Sr15GeO16 (R3m) was studied in r²SCAN, where its net magnetic moment equals 0.00 μB/atom.
Within r2SCAN+U, ScCrO3 (Pnma) is found to have a net magnetic moment of 0.00 μB/atom.
Within r2SCANh, SrBi2O4 (I4/mmm) is found to have a net magnetic moment of 0.00 μB/atom.
TiGeTe4 (Cmc2_1) was studied in r2SCAN+rVV10, where its net magnetic moment equals 0.00 μB/atom.
Cu3SbS3 (Pnma) was studied in HSE06+D3, where its net magnetic moment equals 0.00 μB/atom.
Within HSEsol, Si16C15N (Cm) is found to have a net magnetic moment of 0.00 μB/atom.
Y3Os4Ga8 (Pm-3m) was studied in r²SCAN, where its net magnetic moment equals 0.00 μB/atom.
Ba3SrGa2Sb2O12 (P63mc) was studied in r²SCAN, where its net magnetic moment equals 0.00 μB/atom.
Cs6CaV2O8Te (P-3m1) was studied in r²SCAN, where its net magnetic moment equals 0.00 μB/atom.
Within r²SCAN, AcAsSe (Pnma) is found to have a net magnetic moment of 0.00 μB/atom.
Within r2SCAN+rVV10, Rh5CuIn6 (Pmmn) is found to have a net magnetic moment of 0.00 μB/atom.
Within GGA-PBEsol, Nb5H4S2 (I4/mmm) is found to have a net magnetic moment of 0.00 μB/atom.
Within r²SCAN, Ag2AuSc3O6 (P-3m1) is found to have a net magnetic moment of 0.00 μB/atom.
Within r2SCAN+U, Mg4NiO5 (P2/m) is found to have a net magnetic moment of 0.00 μB/atom.
Within HSE, cubic SrTiO3 is found to have a net magnetic moment of 0.00 μB/atom.
Within r²SCAN, BiAsO3 (I41md) is found to have a net magnetic moment of 0.00 μB/atom.
CoPd9 (P4/mmm) was studied in r²SCAN, where its net magnetic moment equals 0.53 μB/atom.
Within r2SCAN0, NdOCl (P4/nmm) (remark: 4f moments left out) is found to have a net magnetic moment of 0.00 μB/atom.
Y8Ir (P-3m1) was studied in r²SCAN (remark: the magnetic order is undecided), where its net magnetic moment equals 0.00 μB/atom.
CsC5 (C2/m) was studied in r2SCAN+rVV10, where its net magnetic moment equals 0.00 μB/atom.
Within rev-vdW-DF2, ZrSnSe3 (P2_1/m) is found to have a net magnetic moment of 0.00 μB/atom.
Within r²SCAN, Sc4GaS2 (Cmcm) is found to have a net magnetic moment of 0.00 μB/atom.
Within r²SCAN, CaBi6O4(PO4)4 (P-1) is found to have a net magnetic moment of 0.00 μB/atom.
CoGa7Sb8 (F-43m) was studied in r2SCAN+rVV10, where its net magnetic moment equals 0.13 μB/atom.
RbSnCl3 (Pnma) was studied in GGA-PBEsol, where its net magnetic moment equals 0.00 μB/atom.
NaPb6GdTh8Cl48 (P-3) was studied in r2SCAN+rVV10 (remark: the magnetic order is undecided), where its net magnetic moment equals 0.11 μB/atom.
ScNbRu2 (F-43m) was studied in r²SCAN, where its net magnetic moment equals 0.25 μB/atom.
RhIn2 (Cmcm) was studied in r²SCAN, where its net magnetic moment equals 0.00 μB/atom.
Within HSE, CsLaTh2O6 (C2/m) is found to have a net magnetic moment of 0.00 μB/atom.
1T-NbTe2 (P-3m1) was studied in rev-vdW-DF2, where its net magnetic moment equals 0.00 μB/atom.
Within r²SCAN, SrTaOF5 (Pmmn) is found to have a net magnetic moment of 0.00 μB/atom.
Within r²SCAN, V3Re4Al (I4/mmm) is found to have a net magnetic moment of 0.00 μB/atom.